Simulation summary

Compound  System  Method  Remark  ¹⁷O C_Q [MHz]
amorphous InGaZnO4  O atom (bonded to 2 In, 1 Ga and 1 Zn; 2.92 Å from the defect) at an O vacancy holding one H (charge -1; as H on metal; the missing O was bonded to 2 In and 1 Zn; nearest metals In at 1.9 Å, Zn at 2.2 Å, In at 2.2 Å, Ga at 3.3 Å and Ga at 3.6 Å)  HSE06 on r2SCAN geometries  such values missed their lab check; a learned potential made the glass; it may ionize in a larger cell; metals trap two of the electrons, and in HSE06 such forms are almost never as stable as charge +1; includes a lasting rearrangement of the glass; the sign means little, as η is near 1  -2.43